Simulation summary

Q: What does ωB97X-D3(BJ) give for gaseous ZrO2 (name: zirconium dioxide)?
A: The harmonic vibrational frequency of mode 1 of 3 (ascending order) is 303 cm^-1, the harmonic vibrational frequency of mode 2 of 3 (ascending order) is 898 cm^-1 and the harmonic vibrational frequency of mode 3 of 3 (ascending order) is 974 cm^-1.

Q: What does rev-vdW-DF2 give for the reaction cyclo[C(C(CH)(CH2))CCHC(CH3)CHCH]* + O* → cyclo[C(C(CH)(CH2))CCHC(CH2)CHCH]* + OH* on Ru(10-15) (remark: not checked against measurements)?
A: The reaction energy relative to isolated adsorbed species, without coadsorbate interactions is -0.03 eV.

Q: What does B2GP-PLYP-D3(BJ)//ωB97X-D3(BJ) give for the gas-phase dissociative ionization e⁻ + MoMeCl5 → MoCl5 + CH3⁺ + 2 e⁻ (remark: not checked against measurements)?
A: The thermochemical reaction threshold ΔE(0 K) is 10.38 eV.

Q: What does DFT-PBEsol give for the band of the rock of GeH3 bonded to Ge (4 modes per cell) at the reacting site after the step Ge2H6(g) → GeH3* + GeH3* (at the two atoms of one dimer (bare Ge and bare Ge)) on Si (001) (2×1 phase, H-capped elsewhere) (2.4 nm² surface cell) (remark: the product may have lower forms)?
A: The harmonic vibrational frequency (intensity-weighted average) is 437 cm^-1.

Q: What does DD-RSH-CAM give for Ta on Al's site in wurtzite AlN (space group P63mc)?
A: The shortest Ta–N bond length, q = +2 is 1.92 Å, the displacement of Ta from the lattice site in charge state +2 is 0.05 Å, the shortest Ta–N bond length, q = +1 is 1.96 Å, the displacement of Ta from the lattice site in charge state +1 is 0.18 Å, the shortest Ta–N bond length, q = 0 is 2.04 Å and the displacement of Ta from the lattice site in charge state 0 is 0.29 Å.

Q: What does harmonic transition-state theory on rev-vdW-DF2 give for the reaction Rh(acac)3* → Rh(acac)2* + acac* on Rh(111) precovered with 2.5 CH3 per nm² (1.57 nm² cell, acac: acetylacetonate) (remark: this method missed its lab check on clean surfaces' barriers; the layer rearranges into a higher form than its reference, and a lower one may exist; the search may have missed a lower arrangement of the layer; DFT didn't follow the whole path; the saddle is mainly another motion than the bond's breaking; may be too fast, as any rise to the separated fragments isn't counted)?
A: The lg(k_fwd/s⁻¹) at 200 °C is 3.5, the lg(k_fwd/s⁻¹) at 300 °C is 5.3 and the lg(k_fwd/s⁻¹) at 400 °C is 6.6.

Task: estimate the harmonic transition-state theory on rev-vdW-DF2 result for *CCHCHCHCC + *O → *CCCHCHCC + *OH on Mo(321) (remark: this method missed its lab check on barriers).
Answer: log10 of the forward reaction rate per site in s⁻¹ at unit coverages and 200 °C -3.0, log10 of the forward reaction rate per site in s⁻¹ at unit coverages and 300 °C -0.1, log10 of the forward reaction rate per site in s⁻¹ at unit coverages and 400 °C 1.8 and log10 kb (s⁻¹ per site, unit coverages) at 300 °C 4.6

Task: estimate the DFT-HSE06 result for defect complex of an oxygen vacancy and an added chlorine atom near the a-HfO2/a-In2O3 heterointerface (1.3 Å into the a-In2O3 from interface 1) (remark: one site in one model).
Answer: total spin magnetic moment (q = +1) 0.00 μB, minimum bond length at the Cl atom (Cl–In bond), charge state +1 2.4 Å and intrinsic atomic orbital charge, Cl atom, q = +1 -0.10 e

Q: What does ωB97X-D3(BJ) give for gaseous GaEt (name: ethylgallium)?
A: The zero-point energy correction is 1.722 eV, the ω_min (harmonic) is 134 cm^-1 and the maximum harmonic wavenumber ν̃_max is 3097 cm^-1.

Q: What does DFT-r2SCAN give for Cl interstitial in an amorphous Ga-Zn mixed oxide (Ga:Zn = 1:1 by moles of metal) (at a site where it rests at charge -1 as a chloride ion, with Cl bonded to Zn at 2.26 Å, Zn at 2.38 Å, Ga at 2.67 Å, Fermi level at the conduction band minimum, against ½Cl2) (remark: a learned potential made the glass; not checked against measurements; one site in one model)?
A: The E_form, charge state -1 is -0.92 eV.

Task: estimate the HSE06 ΔSCF on r2SCAN geometries result for an In atom (with a share of the trapped electrons; neighbours O at 2.08, 2.16, 2.27 and 2.30 Å; nearest metal Ga at 2.85 Å; 1.77 Å from the defect) at an O vacancy (charge 0; the missing O was bonded to 1 In, 1 Ga and 2 Zn; nearest metals Ga at 1.7 Å, In at 1.8 Å, Zn at 1.9 Å, Zn at 2.8 Å and Zn at 2.9 Å) in amorphous oxide with a metal composition of In:Ga:Zn = 5:1:6 (remark: not checked against measurements; a learned potential made the glass).
Answer: In 3d core-level binding energy shift relative to the In average in the defect-free film -0.81 eV

Q: What does r2SCAN on r2SCAN+rVV10 geometries give for the reaction Si-N + H2O → Si-OH + H-N of one molecule with one Si-N bond in Si4O5N2 (amorphous) (one representative 1.73 Å bond, attacked Si coordinated by 2 O and 2 N, leaving N by 3 Si at 131° and 131° to that bond) (remark: not checked against measurements; a learned potential made the glass)?
A: The E(pre-reaction complex) − E(empty glass) − E(free molecule) is -0.48 eV.

Task: estimate the HSE06 on r2SCAN+rVV10 geometries result for layered hexagonal AlN alloyed with Zn and Zr (25% and 25% of the cation sublattice, respectively), flat layers imposed (fully relaxed, single Al24Zn12Zr12N48 SQS) (remark: not checked against measurements).
Answer: valence-band-edge shift from the wurtzite phase, referenced to the anions 0.55 eV and CBM relative to wurtzite CBM (aligned at the anions) -0.36 eV

Task: estimate the ωB97M-V//ωB97X-D3(BJ) result for the gas-phase dissociation BCl2(OEt)⁻ → BCl(OEt) + Cl⁻ (remark: not checked against measurements; the ion is at best metastable; a dipole-bound anion wouldn't show in this basis).
Answer: dissociation energy at 0 K 1.25 eV

Q: What does transition-state theory on ωB97M-V//r2SCAN+rVV10 give for the reaction [C4H12NSi]* + Mo(MeCp)(CO)2(NO) → [C4H12NSi]Mo(MeCp)(CO)(NO)* + CO (Mo(MeCp)(CO)2(NO) = dicarbonyl(methylcyclopentadienyl)(nitrosyl)molybdenum) at a full inhibitor layer of bis(dimethylamino)dimethylsilane (bound by SiMe2(NMe2)2 + H* → SiC4H12N* + C2H7N; 1.8 per nm²) on OH-terminated amorphous Al2O3 (7.2 OH nm⁻²) (supercell area 1.11 nm², p_gas = 10 Pa) (remark: not checked against measurements; an unconfirmed saddle; one patch of a glass that a learned potential made; the slab has a lower form; with estimated vibrations)?
A: The log10 of the net rate per site in s⁻¹ at 150 °C, ignoring competing reactions is -17.5, the log10 of the net rate per site in s⁻¹ at 250 °C, ignoring competing reactions is -14.7 and the log10 of the net rate per site in s⁻¹ at 350 °C, ignoring competing reactions is -12.7.

Q: What does transition-state theory on HSE06-D3(BJ)//r2SCAN+rVV10 give for MoF6 adsorbed on a full inhibitor layer of trimethoxy(propyl)silane (bound by Si(nPr)(OMe)3 + H* → SiC5H13O2* + CH4O; 2.8 per nm²), less one molecule per cell, on OH-terminated amorphous SiO2 (4.1 OH nm⁻²) (surface cell area 1.45 nm²) (remark: not checked against measurements; one patch of a glass that a learned potential made; the slab has a lower form; with estimated vibrations)?
A: The kB T² d ln k_des/dT for molecular desorption at 400 °C is 0.39 eV, the log10[k_des,mol (s⁻¹)] at 250 °C is 11.5, the log10[k_des,mol (s⁻¹)] at 400 °C is 12.4 and the log10[k_des,mol (s⁻¹)] at 550 °C is 12.9.

Task: estimate the scalar-relativistic LDA result for a pair of neutral He and Au atoms in vacuum (lowest electronic state obtained, classical binary collision, repulsive part of the potential only, energy in the centre-of-mass frame) (remark: not checked against measurements).
Answer: elastic momentum-transfer cross section Qm at 100 eV 1.72 Å², elastic momentum-transfer cross section Qm at 300 eV 0.926 Å², elastic momentum-transfer cross section Qm at 1000 eV 0.407 Å² and elastic momentum-transfer cross section Qm at 3000 eV 0.163 Å²

Task: estimate the DD-r2SCAN result for interstitial Cu in monoclinic HfO2 (space group P21/c) (net spin 0 μB at charge +1 and 1 μB at charge 0) (remark: one charge is never the lowest (negative U)).
Answer: E(+/0) - E_VBM 5.53 eV and E_CBM - E(+/0) 1.05 eV

Q: What does DFT (LDA) give for a periodic (101) heterostructure of rutile-structured TiO2 and HfO2 (2/1 cation-layer stacking, stress-free P21/c structure, axes of ideal rutile, monodomain, clamped-cell response at 0 K) (remark: the same calculation in r2SCAN+rVV10 missed its lab check; the rutile cell can't hold a distortion that may lower it; undoped rutile TiO2 comes out much too soft)?
A: The lowest eigenvalue of ε(0) is 74.6, the second-largest principal static dielectric constant is 184 and the largest principal zero-frequency dielectric constant is 229.

Q: What does ωB97M-V//ωB97X-D3(BJ) give for gaseous La(NH2) (name: amidolanthanum) (remark: not checked against measurements; not a one-electron transition, so may not be a spectrum's first strong band)?
A: The first vertical ionization energy is 5.30 eV.

Task: estimate the ωB97M-V//ωB97X-D3(BJ) result for gaseous TeH (name: tellurium monohydride).
Answer: Te 5p contribution to the orbital occupied by the extra electron at the optimized anion geometry 99 % and √⟨r²⟩ of the excess-electron orbital at the anion's equilibrium structure 1.7 Å

Q: What does DFT-PBEsol give for antipolar orthorhombic (Pbca) Hf0.5Zr0.5O2 with Gd on 12.5% of the cation sites and compensating vacancies on 3.12% of the O sites (stress-free, one quasi-random Hf14Zr14Gd4O62 cell) (remark: not checked against measurements)?
A: The total energy relative to the ferroelectric orthorhombic phase (Pca21) is 0.0 meV per formula unit.

Q: What does CCSD(T)//ωB97X-D3(BJ) give for the gas-phase dissociative ionization e⁻ + Se(SMe)2 → Se(SMe)⁺ + SMe + 2 e⁻ (remark: not checked against measurements; spin-contaminated)?
A: The thermochemical reaction threshold ΔE(0 K) is 10.55 eV.

Task: estimate the DFT-r2SCAN result for Ni_Sc at the Σ5 (210)[001] STGB in L1₂ Al3Sc (1 solute atom per 1.12 nm²) (remark: not checked against measurements; the solute relaxes over 1 Å off that site).
Answer: min E_seg vs. substitutional solute in bulk Al3Sc (E_seg < 0: segregation favored) -1.21 eV

Task: estimate the ωB97M-V//ωB97X-D3(BJ) result for the gas-phase dissociation GaClI → GaI + Cl (remark: not checked against measurements).
Answer: 0 K bond dissociation energy 2.16 eV

Q: What does r2SCAN+rVV10 give for rutile TiO2 with 2 Ti replaced by Al and 1 oxygen vacancy in a supercell of 8 formula units (lowest arrangement found, (101) film strained 50% of the way to the lattice of SnO2, space group P1) (remark: not checked against measurements)?
A: The average bond length at the Al sites is 1.890 Å, the minimum Al bond distance d_min is 1.780 Å, the ECN of Al is 5.4, the largest Al displacement magnitude u_max from ideal positions is 0.28 Å, the average bond length at the Ti sites is 1.933 Å and the minimum Ti bond distance d_min is 1.750 Å.

Task: estimate the r2SCAN+rVV10 result for a zero-bias MIM junction of FE Hf0.5Zr0.5O2(001) (Pca2_1) with W(110) on both sides (8 cation planes thick, ordered alloy, bcc W strained to fit the film, abrupt single-domain model, polarization counted from cubic fluorite, with 1/6 O removed for each outermost cation at its top interface, polarized toward the top interface, planes counted from the interface that the polarization points away from) (remark: not checked against measurements).
Answer: mean cation Bader charge q_Bader in cation plane 1 2.45 e, mean cation Bader charge q_Bader in cation plane 2 2.67 e, mean cation Bader charge q_Bader in cation plane 3 2.67 e, mean cation Bader charge q_Bader in cation plane 4 2.67 e, mean cation Bader charge q_Bader in cation plane 5 2.67 e and mean cation Bader charge q_Bader in cation plane 6 2.67 e

Task: estimate the r2SCAN+rVV10 result for the etch step (*Ge)2GeF2 + HF(g) → (*Ge)GeF3 + *GeH (HF breaking the Ge-Ge back bond; once the site has reacted with 1 HF) on H-terminated Si0.5Ge0.5(100)-(2×1) surface with one H per dimer atom (1.22 nm² supercell) (remark: this method missed its lab check on barriers; one random arrangement of the alloy).
Answer: intrinsic activation energy (relative to the adsorbed reactant) 1.84 eV, ΔETS (relative to the separated reactants) 1.36 eV and reverse activation barrier, Ea,rev 1.52 eV

Q: What does DFT-r2SCAN give for an O atom (bonded to 1 Ga and 3 Zn; 3.37 Å from the defect) at an O vacancy (charge 0; the missing O was bonded to 3 In; nearest metals In at 1.5 Å, In at 2.1 Å, In at 2.5 Å, Zn at 2.8 Å and Zn at 3.3 Å) in amorphous oxide with a metal composition of In:Ga:Zn = 4:2:3 (remark: such values missed their lab check; a learned potential made the glass)?
A: The ¹⁷O quadrupole coupling C_Q (eQV_zz/h) is -3.90 MHz and the EFG tensor asymmetry is 0.57.

Q: What does DD-RSH-CAM give for interstitial Ni in tetragonal BaTiO3 (space group P4mm) (remark: the perfect host is probably unstable at 0 K)?
A: The shortest Ni–O bond length, q = +4 is 1.77 Å, the shortest Ni–O bond length, q = +3 is 1.78 Å, the shortest Ni–O bond length, q = +2 is 1.86 Å, the shortest Ni–O bond length, q = +1 is 2.00 Å and the shortest Ni–O bond length, q = 0 is 2.00 Å.

Q: What does r2SCAN+rVV10 give for NaCl-type MgO with 1 Be substituted for Mg per 16 formula units ((111) film coherently strained by +1% in plane, Cm space group) (remark: not checked against measurements)?
A: The elastic strain energy relative to the stress-free state is 4.3 meV per formula unit and the mean of the two in-plane principal stresses (tension taken as positive) is 3.8 GPa.

Q: What does ωB97M-V//PBE0-D3(BJ) give for the gas-phase reaction InMe2(NHEt) → InHMe2 + HN=CHMe (remark: not checked against measurements)?
A: The ΔH‡ (298 K), one step is 128.3 kJ/mol, the ΔG‡ (298 K, 1 bar), one step is 133 kJ/mol, the ΔG‡ (500 K, 1 bar), one step is 135 kJ/mol and the ΔG‡ (700 K, 1 bar), one step is 137 kJ/mol.